cubic indium monoantimonide (F4̄3m, no. 216), (110) antiphase boundary, laterally shifted from the ideal geometry, under 2% biaxial tension in the fault plane, 30 Å between periodic faults | HSE06 on r2SCAN geometries (remark: not checked against measurements; the cell has little or no gap) | theoretical band gap of the perfect crystal: 0.052 eV
cubic indium monophosphide (F4̄3m, no. 216), (111) CTB, rotation-type twin, compressed by 3% perpendicular to the fault plane, constant-stress enthalpy including the work term, boundary-to-boundary separation 36 Å | HSE06 on r2SCAN geometries (remark: not checked against measurements) | theoretical band gap of the perfect crystal: 1.378 eV
hexagonal zinc monoxide (P6₃mc, no. 186), inversion boundary (IDB* model) with (112̄0) boundary plane, with a periodicity of 29 Å | HSE06 on r2SCAN geometries (remark: not checked against measurements) | theoretical band gap of the perfect crystal: 2.544 eV
ZnS (F-43m), inclusion of four hexagonally stacked layers on (111), both faces together, repeated every 50 Å | TASK on r2SCAN geometries (remark: not checked against measurements) | theoretical band gap of the perfect crystal: 3.892 eV
cubic germanium (Fd3̄m, no. 227), intrinsic stacking fault (ISF) on (111), ε∥ = +2% (biaxial, in-plane, tension positive), repeat distance 46 Å | HSE06 on r2SCAN geometries (remark: not checked against measurements; the cell has little or no gap) | theoretical band gap of the perfect crystal: 0.237 eV
cubic zinc telluride (F4̄3m, no. 216), intrinsic stacking fault (ISF) on (111), ε∥ = +2% (biaxial, in-plane, tension positive), repeat distance 49 Å | TASK on r2SCAN geometries (remark: not checked against measurements) | theoretical band gap of the perfect crystal: 2.390 eV
Si (Fd-3m), coherent twin boundary on (111), under 3% compressive strain along the plane's normal, counting the work against that constant stress, repeated every 34 Å | HSE06 on r2SCAN geometries (remark: not checked against measurements) | theoretical band gap of the perfect crystal: 0.846 eV
cubic cadmium(II) telluride (F4̄3m, no. 216), (110) antiphase boundary, one fault every 31 Å, translated parallel to the plane from the ideal position, stretched 3% perpendicular to it at constant stress, mechanical work included | TASK on r2SCAN geometries (remark: not checked against measurements) | theoretical band gap of the perfect crystal: 1.825 eV
GaP (F-43m), coherent twin boundary on (111), a rotation twin, under 3% compressive strain along the plane's normal, counting the work against that constant stress, repeated every 34 Å | HSE06 on r2SCAN geometries (remark: not checked against measurements) | theoretical band gap of the perfect crystal: 1.977 eV
SiC (F-43m), intrinsic stacking fault on (111), under 3% tensile strain along the plane's normal, counting the work against that constant stress, repeated every 52 Å | HSE06 on r2SCAN geometries (remark: not checked against measurements) | theoretical band gap of the perfect crystal: 2.142 eV
cubic gallium(III) antimonide (F4̄3m, no. 216), extrinsic SF on (111), with a periodicity of 57 Å | HSE06 on r2SCAN geometries | theoretical band gap of the perfect crystal: 0.764 eV
cubic boron nitride (F4̄3m, no. 216), intrinsic stacking fault (ISF) on (111), with a periodicity of 48 Å | HSE06 on r2SCAN geometries | theoretical band gap of the perfect crystal: 5.789 eV
cubic cadmium monosulfide (F4̄3m, no. 216), hexagonal stacking band of 4 layers on (111), interface pair recurring every 54 Å | TASK on r2SCAN geometries (remark: not checked against measurements) | theoretical band gap of the perfect crystal: 2.653 eV
cubic indium monoarsenide (F4̄3m, no. 216), intrinsic stacking fault (ISF) on (111), with a periodicity of 49 Å | TASK on r2SCAN geometries (remark: not checked against measurements) | theoretical band gap of the perfect crystal: 0.678 eV
hexagonal cadmium(II) selenide (P6₃mc, no. 186), (112̄0) prismatic stacking fault, R = 1/2[11̄01], 31 Å between successive fault planes | r2SCAN (remark: not checked against measurements) | theoretical band gap of the perfect crystal: 1.111 eV
cubic gallium monoarsenide (F4̄3m, no. 216), three-layer twin on (111), interface pair recurring every 59 Å | TASK on r2SCAN geometries (remark: not checked against measurements) | theoretical band gap of the perfect crystal: 1.666 eV